YPdPtIn [P-6m2, no. 187] / DFT-r2SCAN / shear modulus 37.8 GPa / Young's modulus 103 GPa / Poisson ratio 0.36 / density 10.4 g/cm³ / hydrostatic bulk modulus 121 GPa / universal anisotropy index 0.06
YIr2PdB [P4/mmm, no. 123] / DFT-r2SCAN / shear modulus 79.7 GPa / Young's modulus 212 GPa / Poisson ratio 0.33 / density 13 g/cm³ / hydrostatic bulk modulus 205 GPa / universal anisotropy index 1.1
RbAuBr2Cl [C2/m, no. 12] / r²SCAN+rVV10 / shear modulus 6.0 GPa / Young's modulus 16.4 GPa / Poisson ratio 0.36 / density 5.15 g/cm³ / hydrostatic bulk modulus 19.5 GPa / universal anisotropy index 4.3
PtNb8S20 [C2/m, no. 12] / r²SCAN+rVV10 / shear modulus 22.9 GPa / Young's modulus 58.1 GPa / Poisson ratio 0.27 / density 4.56 g/cm³ / hydrostatic bulk modulus 34.5 GPa / universal anisotropy index 3.9
Hg2CdS3 [Cc, no. 9] / r²SCAN+rVV10 / shear modulus 14.1 GPa / Young's modulus 39.3 GPa / Poisson ratio 0.40 / density 6.64 g/cm³ / hydrostatic bulk modulus 62.3 GPa / universal anisotropy index 1.6
Co2Ni9Pd [P4/mmm, no. 123] / DFT-r2SCAN / shear modulus 94.8 GPa / Young's modulus 247 GPa / Poisson ratio 0.30 / density 9.47 g/cm³ / hydrostatic bulk modulus 211 GPa / universal anisotropy index 0.86
V3Sn [Cmcm, no. 63] / DFT-r2SCAN / shear modulus 62.3 GPa / Young's modulus 159 GPa / Poisson ratio 0.27 / density 7.28 g/cm³ / hydrostatic bulk modulus 113 GPa / universal anisotropy index 0.85
VCr4Ga [C2/m, no. 12] / DFT-r2SCAN / shear modulus 96.3 GPa / Young's modulus 224 GPa / Poisson ratio 0.16 / density 6.79 g/cm³ / hydrostatic bulk modulus 110 GPa / universal anisotropy index 0.05